- gas-phase ligand-exchange reaction Rh(CH2CHCH2)3 + Al(CH3)2Cl → Rh(CH2CHCH2)2Cl + Al(CH2CHCH2)(CH3)2: ωB97X-D3(BJ) entropy of reaction at 298 K and 1 bar 25.9 J/(mol K), zero-point energy difference (products minus reactants) -3.6 kJ mol⁻¹
- borophosphosilicate glass with three B and two P to 14 Si (modelled as Si28B6P4O75), one H2 molecule, at one cell's bottleneck, in a ring of 4 Si, 1 B, 2 P and 7 O atoms, centred 1.96 Å from the nearest atom of the undisturbed glass, closest contact H to O 2.35 Å: r2SCAN on r2SCAN+rVV10 geometries (remark: not checked against measurements; the glass is a bond-switching model) activation energy for permeation, from the gas phase to the top of the easiest path through the glass 0.58 eV, energy barrier for diffusion along the easiest path through the glass (highest point minus lowest-energy site) 0.63 eV
- wurtzite Al0.83Sc0.17N with Ga on 16.7% of the cation sites, stress-free, one quasi-random Al32Sc8Ga8N48 cell, single domain: HSE06 hybrid DFT (remark: not checked against measurements) elastic stiffness constant C11 346 GPa, elastic stiffness constant C12 144 GPa, elastic stiffness constant C13 123 GPa, elastic stiffness constant C33 296 GPa, elastic stiffness constant C44 105 GPa
- elementary step BCl3* + * → BCl2* + Cl* on Co(0001): r2SCAN+rVV10//rev-vdW-DF2 (remark: not checked against measurements) reaction energy relative to isolated adsorbed species, without coadsorbate interactions -0.62 eV
- breaking of the Si-N bond of the SiN_x model cluster Si(NH2)3-NHSiF3 by the HF/H3O⁺ pair in water, associative route in 1 M pre-associated etchant with 3 extra explicit solvent waters: r2SCAN-D4/SMD//B3LYP-D4 (remark: this method missed its lab check; in ωB97M-V/SMD it lies below a neighboring minimum, so is no barrier from that side) free energy of the second transition state (2 hydrogen transfers) with respect to the isolated reactants at 25 °C -48.7 kJ mol⁻¹
- interstitial F at the Σ3 (112)[1-10] symmetric tilt grain boundary in fluorite CoSi2, solute coverage of 0.96 nm⁻²: r2SCAN meta-GGA shortest F-Si contact 1.88 angstrom, Bader charge qB of the F impurity -0.96 e, change in grain boundary normal expansion with respect to the clean boundary -0.01 angstrom
- SiOCH3/HfSi(210) (Si termination, lattice parameters b < c < a): optB88-vdW//rev-vdW-DF2 (remark: the same calculation in rev-vdW-DF2 missed its lab check) formation energy relative to CH4(g), H2O(g), SiH4(g) and H2(g) -0.24 eV
- gaseous TeHMe, name: hydrido(methyl)tellurium: binary-encounter-Bethe (BEB) theory on Hartree-Fock orbitals with an ωB97M-V threshold (remark: not checked against measurements) electron-impact TICS at 10 eV 0.566 Å², electron-impact TICS at 12 eV 1.33 Å², electron-impact TICS at 15 eV 2.67 Å², electron-impact TICS at 20 eV 4.73 Å², electron-impact TICS at 30 eV 7.26 Å², electron-impact TICS at 50 eV 8.77 Å²
- Ca2Ir2Si (C2/c), r2SCAN-relaxed structure, b < c < a: r2SCAN with spin–orbit coupling ρλ product (constant mean free path, from the direction-averaged conductivity) 44.3 ×10⁻¹⁶ Ω m²
- gaseous PtBr4, name: platinum tetrabromide: B2GP-PLYP-D3(BJ)//ωB97X-D3(BJ) (remark: not checked against measurements) VDE (anion) 4.55 eV
- first transition state in the aqueous cleavage of the Si-N bond of SiH-NH at a corner of the cage Si4(NH)6, whose other corners bear H (a cluster model of silicon nitride) by HF2⁻, 3 further explicit waters, etchant at 1 mol/L, associative path; at this point: Si-F forms: B3LYP-D4/C-PCM interatomic distance r(Si-N) for the bond to the departing group 1.850 angstrom, imag. freq. (abs. value) 97 cm^-1, r(Si–F, forming) 2.420 angstrom, angle θ between the incipient bond and the bond to the leaving group (LG) 75 degrees
- gas-phase dissociative electron attachment e⁻ + Mo(NtBu)2H → Mo(NtBu)H + NtBu⁻: PBE0-D3(BJ)//ωB97X-D3(BJ) (remark: not checked against measurements; the double hybrid and the other functionals disagree) reaction threshold energy from thermochemistry at 0 K 4.43 eV